Computed values

| compound | symmetry | case | functional | result |
|---|---|---|---|---|
| Mo1 S2 Se6 W3 | - | sheet, +1% in-plane biaxial strain | GFN1-xTB (tight binding) | calculated band gap 1.7 eV |
| Al5 In1 Se3 Te3 | - | sheet, +1% in-plane biaxial strain | DFT-PBEsol | harmonic average of the effective mass of holes over crystal directions 2.107 m0; energy difference ΔE with respect to the unstrained lattice 1.579 meV/atom; average in-plane stress σ2D (+ tensile, − compressive) 0.758 N/m |
| hexagonal Ba1 H4 Pb1 | P-6m2, #187 | - | PET-OMat-S (machine-learned potential) | minimum optical phonon frequency ω_min at the Γ point (imaginary modes negative) -501.3 1/cm |
| ScInN2 | R-3m | - | DFT (LDA) | Debye temperature from elastic wave velocities 608.2 K |